Simulation summary

AlCo7 (space group #225) (ε_[001] = +0.75%, uniaxial) was studied in r²SCAN, where its net magnetization equals 1.46 μB/atom.
ScTaB4 (space group P6/mmm) was studied in r²SCAN, where its bulk resistivity × MFP, c direction equals 29.71 10⁻¹⁶ Ω m².
Within r²SCAN, In4LaCa (space group #44) ([100] axis strained by -3%, remaining dimensions unchanged) is found to have a density of states N(E) averaged over approximately EF ± 0.2 eV of 0.494 states/eV per atom, a strain energy per atom of 8.067 meV/atom and a uniaxial stress (tension positive) of -3.190 GPa.
AlIn5As6 (space group #156) (ε_[1-100] = -0.75%, uniaxial) was studied in HSE06, where its computed minimum direct energy gap equals 0.669 eV, its strain energy per atom equals 0.410 meV/atom and its uniaxial stress (tension positive) equals -0.636 GPa.
Within HSEsol, Ge3SnSeTe3 (space group P4/mmm) is found to have a V/N of 26.2 Å3/atom.
K2Rb2OBr2 (space group #139) was studied in BLYP+D3, where its formation enthalpy equals -2.01 eV atom⁻¹.
Within optB88-vdW, KNa2MgH5 (space group Immm) (remark: doubtful: it includes the strain energy of another functional's geometry) is found to have a formation enthalpy of -0.33 eV atom⁻¹.
Al3In2As3P2 (space group #160) (pressure: 3 GPa) was studied in PET-OMAD-S (machine-learned potential), where its V/N equals 22.9 Å3/atom.
Within r2SCAN+rVV10, Ga6P2As3Sb (space group #25) is found to have a V/N of 22.5 Å3/atom.
Within PBEsol, Au2MgSiSe2Te2 (space group C2) is found to have an electron effective mass of 0.38 mₑ.
Within PET-OMat-S (machine-learned potential), Sn4AuAgCa6 (space group #139) (remark: without LO-TO splitting) is found to have an ω_max(Γ) of 198 cm⁻¹.
Within MACE-MPA-0+D3(BJ) (machine-learned potential), wolframite-type gallium orthotantalate (space group #13) (+2.4% biaxial strain parallel to (001), zero out-of-plane strain) is found to have a strain energy per atom of 16.37 meV/atom and an avg. in-plane stress (+ = tension) of 9.449 GPa.
Within HSE06, NbRuSi (space group P-6m2) (+2% biaxial strain in the (10-10) plane) is found to have a density of states N(E) averaged over approximately EF ± 0.2 eV of 0.399 states/eV per atom, a mean Fermi velocity ⟨vF⟩ of 6.804 10⁵ m/s, a strain energy per atom of 13.39 meV/atom and an avg. in-plane stress (+ = tension) of 7.202 GPa.
AlGaPdNi (space group #216) was studied in SevenNet-l3i5 (machine-learned potential) (remark: without LO-TO splitting), where its ω_max(Γ) equals 246 cm⁻¹.
In experiments on Bi2Te2Se (kawazulite, R-3m), the density is 7.5 g/cm³. Bi2Te2Se (space group #71) was studied in r²SCAN, where its ρ_calc equals 7.204 g/cm3, its average nearest-neighbor distance equals 3.022 Å, its lattice constant a equals 4.271 Å, its unit cell dimension b equals 6.314 Å, its lattice constant c equals 12.86 Å and its average distance from the Te site to its 4 nearest neighbors equals 3.129 Å.
Within PBEsol, MgBeGe2P4 (space group I-4) (on the lattice of MgBeSi2P4) is found to have a computed electronic band gap of 0.98 eV.